periodic bulk crystal of CuCl2 in C2/m, etch reaction CuCl2(s) + PEt3(g) → CuCl2(PEt3)(g)
functional: HSE06-D3(BJ)//r2SCAN+rVV10
remark: only r2SCAN+rVV10 has a lab check's verdict
net reaction energy per atom removed: 0.06 eV

bulk BaF2 in Fm-3m, etch reaction BaF2(s) + 2 C2H6(g) → Ba(C2H5)2(g) + 2 HF(g)
functional: RPBE//r2SCAN+rVV10
remark: only r2SCAN+rVV10 has a lab check's verdict
net reaction energy per atom removed: 8.62 eV

fluorinated monoclinic ZrO2(-111), with 18.0 F per nm², reaction Zr* + 4 F* + 2 SiH4(g) → Zr vacancy + ZrH2F2(g) + 2 SiH3F(g) at a top Zr atom (originally bonded to 6 F; already out on the surface, 6.4 Å from its lattice site), in a rebuilt form of the surface, 1.33 nm² cell
functional: RPBE//r2SCAN+rVV10
remark: r2SCAN+rVV10 missed its lab check on which materials etch; the surface has many rebuilt forms, and lower ones may exist; the surface is metastable, as it has a lower form
net reaction energy per atom removed: 3.30 eV

fivefold site of GaF3(01-12), reaction Ga* + 3 F* + 3 Htfac(g) → Ga vacancy + Ga(tfac)3(g) + 3 HF(g) (tfac = trifluoroacetylacetonate) at a top Ga atom (originally bonded to 5 F), 2.01 nm² cell
functional: RPBE//r2SCAN+rVV10
remark: r2SCAN+rVV10 missed its lab check on which materials etch
net reaction energy per atom removed: 2.10 eV

periodic bulk crystal of MnCl2 in R-3m, etch reaction MnCl2(s) + CNCH3(g) → MnCl2(CNCH3)(g)
functional: ωB97M-V//r2SCAN+rVV10
remark: only r2SCAN+rVV10 has a lab check's verdict
net reaction energy per atom removed: 1.54 eV

periodic bulk crystal of LaCl3 in P63/m, etch reaction LaCl3(s) + 2 N2H4(g) → LaCl3(N2H4)2(g)
functional: ωB97M-V//r2SCAN+rVV10
remark: only r2SCAN+rVV10 has a lab check's verdict
net reaction energy per atom removed: 1.16 eV

SrF2(111), reaction Sr* + 2 F* + Ga(NMe2)3(g) → Sr vacancy + SrF(NMe2)(g) + GaF(NMe2)2(g) at a top Sr atom (originally bonded to 7 F), 1.29 nm² cell
functional: r2SCAN+rVV10
remark: this method missed its lab check on which materials etch
net reaction energy per atom removed: 7.74 eV

SnF4(001), reaction Sn* + 4 F* + 3 Ga(NMe2)3(g) → Sn vacancy + SnF(NMe2)3(g) + 3 GaF(NMe2)2(g) at a top Sn atom (originally bonded to 6 F), 1.65 nm² cell
functional: r2SCAN+rVV10
remark: this method missed its lab check on which materials etch
net reaction energy per atom removed: 3.93 eV